SevenNet-l3i5 (machine-learned potential) run on ScAl3O6 (No. 146) finished: average volume per atom = 9.5 Å^3/atom
DFT (r2SCAN) run on CdHg4ZnSe6 (No. 8), on the lattice of CdHg4ZnS6 finished: calculated bandgap energy = 0.73 eV
SevenNet-l3i5 (machine-learned potential) run on cubic SrMnO3 (remark: not the ground state) finished: shear modulus (VRH average) = 69.38 GPa, VRH-averaged elastic modulus E = 167.0 GPa, C11 = 159.0 GPa, C12 = 61.17 GPa, C44 = 87.67 GPa, Voigt-Reuss-Hill Poisson ratio ν_VRH = 0.203
GFN1-xTB (tight binding) run on Ga2Al2SbAs3 (Cm), +1.5% biaxial strain in the (010) plane finished: E_strained − E_unstrained = 3.746 meV per atom, avg. in-plane stress (+ = tension) = 1.665 GPa
DFT (LDA) run on 1T-HfSe2, -2% biaxial strain in the (0001) plane finished: average volume per atom = 22.7 Å^3/atom
DFT (LDA) run on Hf2CN (No. 166) finished: average DOS within approximately ±0.2 eV of the Fermi level = 0.228 states/eV per atom, Fermi-surface average of v_F = 8.877 10⁵ m/s
MACE-MPA-0 (machine-learned potential) run on CoMnCSe (No. 31) finished: shear modulus (VRH average) = 36.59 GPa, VRH-averaged elastic modulus E = 96.78 GPa
DFT (PBEsol) run on InBAlN3 (No. 4) (remark: without LO-TO splitting) finished: highest optical phonon frequency at Γ = 890 cm-1
DFT (LDA) run on diamond-cubic Ge finished: calculated lowest direct band-gap energy E_dir = 0.305 eV
rVV10 run on WCr3O12 (No. 6) finished: hole effective mass m_h* harmonically averaged over directions = 2.292 m₀
DFT (PBEsol) run on BeZnSeTe (No. 156) finished: compression modulus = 60 GPa
DFT (PBEsol) run on Se (No. 152) finished: hole effective mass m_h* harmonically averaged over directions = 0.207 m₀ [expt.: hole mass = 1.4 m_e (trigonal, density-of-states)]
PBE+D3(BJ) run on Hf3Zr2S5Te5 (No. 156), +1% biaxial strain in the (0001) plane finished: average volume per atom = 25.5 Å^3/atom
PBE+D3(BJ) run on TiSn3S8 (Pm), +1.6% biaxial strain in the (001) plane finished: a = 6.402 angstrom, lattice constant b = 3.651 angstrom, c = 11.32 angstrom, mass per unit volume = 4.147 g/cc, nearest-neighbor distance averaged over all atoms = 2.533 angstrom, d_min(Sn–first shell) = 2.559 angstrom
DFT (r2SCAN) run on Ca3AsBr3 (No. 221) finished: ΔH_f = -2.13 eV atom⁻¹
DFT (r2SCAN) run on YSc2In2N5 (R3m) finished: calculated lowest direct band-gap energy E_dir = 2.147 eV